Computed values

Formula & Space group & Theory & Remark & Result \\
\hline
monoclinic GeO4Pb & P2_1/c & r2SCAN & doubtful: the gap is so narrow that the bands may be inverted & directional harmonic mean hole mass ⟨1/m_h*⟩⁻¹ 1.928 m₀ \\
tetragonal As4BeMgSn2 & I-4 & rSCAN & - & directional harmonic mean hole mass ⟨1/m_h*⟩⁻¹ 0.172 m₀ \\
Ca3In3S3ICl2 & Cm & LAK & - & directional harmonic mean hole mass ⟨1/m_h*⟩⁻¹ 0.865 m₀ \\
hexagonal InKO2 & P6_3/mmc & r2SCAN & doubtful & directional harmonic mean hole mass ⟨1/m_h*⟩⁻¹ 1.761 m₀ \\
tetragonal lithium metathioborate (LiBS2) & I-42d & PBEsol & - & directional harmonic mean hole mass ⟨1/m_h*⟩⁻¹ 0.475 m₀; G_Hill 37.45 GPa; Hill-averaged Young's modulus 95.91 GPa; second-order elastic constant C11 137.5 GPa; second-order elastic constant C12 32.52 GPa \\
orthorhombic AgCsSe2Zn & Cmme & r2SCAN & doubtful & directional harmonic mean hole mass ⟨1/m_h*⟩⁻¹ 0.932 m₀ \\
monoclinic Ba3S2Se4Sr3 & Cm & LDA & - & directional harmonic mean hole mass ⟨1/m_h*⟩⁻¹ 0.481 m₀ \\
Sr2ZnSe2F2 & P-4m2 & LDA & doubtful & directional harmonic mean hole mass ⟨1/m_h*⟩⁻¹ 0.706 m₀ \\
monoclinic BiMg4N6P & Cm & PBEsol & doubtful & directional harmonic mean hole mass ⟨1/m_h*⟩⁻¹ 1.530 m₀ \\
orthorhombic KLaO6Sn2 & Imm2 & LDA & - & directional harmonic mean hole mass ⟨1/m_h*⟩⁻¹ 1.763 m₀ \\
YPdP & F-43m & LDA & - & directional harmonic mean hole mass ⟨1/m_h*⟩⁻¹ 0.145 m₀ \\
tetragonal Br2Cl2Cs2Ge & I4/mmm & PBEsol & - & directional harmonic mean hole mass ⟨1/m_h*⟩⁻¹ 0.227 m₀; G_Hill 8.21 GPa; Hill-averaged Young's modulus 21.54 GPa; second-order elastic constant C11 44.13 GPa; second-order elastic constant C12 10.43 GPa \\
trigonal BiO2SY & P3m1 & PBEsol & - & directional harmonic mean hole mass ⟨1/m_h*⟩⁻¹ 0.634 m₀; G_Hill 53.85 GPa; Hill-averaged Young's modulus 140.1 GPa; second-order elastic constant C11 176.7 GPa; second-order elastic constant C12 87.58 GPa \\
BeZn4Se4Te & Imm2 & r2SCAN & doubtful & directional harmonic mean hole mass ⟨1/m_h*⟩⁻¹ 0.342 m₀ \\
SrLa2PbO6 & R-3 & r2SCAN & - & directional harmonic mean hole mass ⟨1/m_h*⟩⁻¹ 1.140 m₀ \\
Ba3SrAsSbBr2 & Pm & r2SCAN & doubtful & directional harmonic mean hole mass ⟨1/m_h*⟩⁻¹ 0.759 m₀ \\
NaAlS2 & P-4m2 & LDA & doubtful & directional harmonic mean hole mass ⟨1/m_h*⟩⁻¹ 1.242 m₀ \\
rhombohedral Pb3S8Sn & R-3 & LDA & doubtful: the gap is so narrow that the bands may be inverted & directional harmonic mean hole mass ⟨1/m_h*⟩⁻¹ 0.177 m₀ \\
cubic Cs3H4K & Pm-3m & r²SCAN+D3(BJ) & - & directional harmonic mean hole mass ⟨1/m_h*⟩⁻¹ 0.671 m₀; highest zone-center phonon frequency of the computed cell 571.8 1/cm \\
Mg3ZnSe4 & P-43m & GLLB-SC & - & directional harmonic mean hole mass ⟨1/m_h*⟩⁻¹ 0.531 m₀ \\
Ca2ScNbO6 & Fm-3m & r2SCAN & doubtful & directional harmonic mean hole mass ⟨1/m_h*⟩⁻¹ 1.290 m₀ \\
monoclinic CdHgS4Zn2 & Cm & r2SCAN & - & directional harmonic mean hole mass ⟨1/m_h*⟩⁻¹ 0.396 m₀ \\
orthorhombic AgCd2GaTe4 & Pmn2_1 & SG4 & - & directional harmonic mean hole mass ⟨1/m_h*⟩⁻¹ 0.165 m₀ \\
monoclinic I5K2Li3 & C2/m & PBEsol & - & directional harmonic mean hole mass ⟨1/m_h*⟩⁻¹ 0.870 m₀; G_Hill 6.79 GPa; Hill-averaged Young's modulus 17.47 GPa; Poisson's ratio from the Hill-averaged bulk and shear moduli 0.287; aggregate compressional wave velocity V_P 2.493 km/s \\